Computed values

With HSE06 ΔSCF on r²SCAN+rVV10 geometries, we obtain for a C atom (bonded to 2 O and C) of intact adsorbed acetic acid on fluorinated monoclinic HfO₂(001) with 7.6 × 10¹⁴ bridging F atoms/cm² (at a coverage of 0.95/nm²) (remark: not checked against measurements; one of several forms of this termination; the surface is metastable, as it has a lower form; less sure, as electrons probably drifted into a level that the hole pulls down) a C 1s CLS vs. the C site with 2 O and one C as bonded neighbors in gas-phase AcOH of 0.13 eV. Calculations on a C atom (in C6H19BHfN3O2; bonded to 3 H and N; one of 6 alike) of the adsorbed product of the step B-O-H* + Hf(NMe2)4 → B-O-Hf(NMe2)3* + HNMe2 (earlier: BCl3 binds at O-H and loses Cl as HCl, then H2O replaces the grafted group's Cl with OH, releasing HCl (twice)) on α-cristobalite SiO2(101) with 4.9 single silanols per nm² (coverage 0.61 per nm²) with r²SCAN ΔSCF on r²SCAN+rVV10 geometries (remark: not checked against measurements; the product may have lower forms) yield a core-level C 1s binding-energy shift relative to C bonded to 3 H and N in gaseous Hf(NMe2)4, a mean over 8 such atoms of -0.16 eV, an initial-state part of the C 1s shift relative to C bonded to 3 H and N in gaseous Hf(NMe2)4, a mean over 8 such atoms of 0.31 eV and a C 1s CLS final-state contribution (ref. C bonded to 3 H and N, gaseous Hf(NMe2)4, mean over 8 such atoms) of -0.47 eV.